Simulation summary

compound, symmetry, system, functional, remark, result
a-InGaZnO₄ at a low density of 5.53 g/cm³, -, "O atom (bonded to 1 In, 1 Ga and 1 Zn; 2.90 Å from the defect) at an O vacancy holding two H (charge +2; as one H on metal and a hydroxyl; the missing O was bonded to 3 In and 1 Ga; nearest metals Ga at 1.9 Å, In at 2.3 Å, In at 2.4 Å, In at 2.6 Å and In at 3.5 Å)", DFT (r2SCAN), "not checked against measurements; a learned potential made the glass; includes a lasting rearrangement of the glass; without the cell's charged background, about 0.2 eV higher per unit of positive charge; with the core hole its sign may differ", "O 1s BE shift (initial state only) vs. mean O BE of the defect-free film -0.24 eV; O 1s binding energy shift in the initial-state approximation, relative to the same atom without the defect 0.19 eV"
(111) face of silicon whose topmost atoms each carry a single hydrogen atom, -, "F atom (in ClF, which has no bond to the surface; bonded to Cl) of reacted ClF3 (split into ClF (with no bond to the surface) and 2 × F (on Si)), surface coverage 0.87 nm⁻²", r²SCAN ΔSCF on r²SCAN+rVV10 geometries, not checked against measurements; other products may be lower, "initial-state part of the F 1s shift (relative to F bonded to Cl in gaseous ClF3, the mean over its unlike such atoms) -0.35 eV"
clean Mo(110) surface, -, "bis(tert-butylimido)bis(dimethylamido)molybdenum adsorbed on a full inhibitor layer of butanal (bound by butanal → C4H7O* + ½ H2; 5.9 per nm²), less one molecule per cell,, 1.54 nm² periodic slab model", optB88-vdW//r²SCAN+rVV10, not checked against measurements, ΔE_ads for the molecularly adsorbed state (negative = stable) -1.02 eV
amorphous HfO₂ with 6.7 OH groups/nm², -, "surface Hf atom (bonded to 6 O, and to Cl of the adsorbate; 3.2 Å below the adsorbate-free surface's top heavy atom) beside reacted SiCl4 (split into Cl3Si (on O) and Cl (on Hf)), surface coverage 0.84 nm⁻²", PBEsol ΔSCF on r²SCAN+rVV10 geometries, "its lab check passed, but had no case like this; one small patch, and a learned potential made the glass; other products may be lower; less sure for a transition metal in a compound", EB(Hf 4f7/2) − EB(substrate Hf 4f7/2) 0.30 eV
amorphous SiO2 with 4.1 OH per nm², -, "reaction O-H* + SiH3(NiPr2) → O-SiH3* + HNiPr2 (first ligand exchange), 1.45 nm² cell", ωB97M-V//r²SCAN+rVV10 with a CCSD(T) cluster correction, r2SCAN+rVV10 missed its lab check on barriers; one patch of a glass that a learned potential made; the reference surface relaxed to a lower form, "energy barrier measured from the adsorbed state 0.20 eV; ETS relative to separated reactants -0.89 eV; reverse reaction barrier relative to the adsorbed product state 0.38 eV; overall activation energy, largest rise from any state to a later one, with desorption included 0.54 eV"
indium phosphide (InP), No. 216, "under uniaxial tension along [210], all other stress components relaxed", DFT (r2SCAN), on a coarse k-mesh that may miss the band edges, Eg at σ_max(r2SCAN) 0.00 eV
isolated Si⁰–Bi⁰ atom pair, -, "head-on impact, CM-frame energies, lowest electronic state obtained", scalar-relativistic MP2, not checked against measurements, distance of closest approach r0 at E = 300 eV 0.843 Å; distance of closest approach r0 at E = 1000 eV 0.597 Å
In-Ga-O in the amorphous phase (In:Ga at. ratio 1:1), -, "O atom (bonded to 2 In and 1 Ga at 1.84 to 2.14 Å) (the lower in coupling of 2 such), quenched, defect-free, sample ID 2", DFT (r2SCAN), "such values missed their lab check; a learned potential made the glass; the sign means little, as η is near 1", ¹⁷O quadrupole coupling constant (C_Q) -4.58 MHz; EFG tensor asymmetry 0.93
ruthenium (Ru), No. 194, "(0001)[11̄00] shear superimposed on a constant hydrostatic tensile stress of 2 GPa, other stress components relaxed, stress and strain relative to the hydrostatic state", DFT (r2SCAN), -, minimum eigenvalue of the acoustic tensor at 12.2% shear strain 25.8 GPa
Ni(111) with adsorbed N₂, -, -, rev-vdW-DF2, -, "ΔE_ZPE upon adsorption 0.05 eV; Bader charge on the adsorbate (net) -0.19 e; adsorbate-induced work function change, one adsorbate per 0.85 nm² -0.03 eV; highest-frequency harmonic mode of the adsorbate 2171 cm⁻¹"
clean TiN (100) facet, -, "reaction [C4H10N]* + MoO2Cl2 → Cl* + [C4H10N]MoO2Cl* at a full inhibitor layer of butylamine (bound by BuNH2 → C4H10N* + ½ H2; 5.6 per nm²), 1.78 nm² slab cell, gas phase at 10 Pa", transition-state theory on rev-vdW-DF2//r²SCAN+rVV10, "not checked against measurements; from a constrained structure, not a true saddle; the top may be a constrained point on the way into the layer; with estimated vibrations", "log10(r_net / s⁻¹) per site at 250 °C, competing reactions neglected -2.4; log10(r_net / s⁻¹) per site at 400 °C, competing reactions neglected -1.9; log10(r_net / s⁻¹) per site at 550 °C, competing reactions neglected -1.6"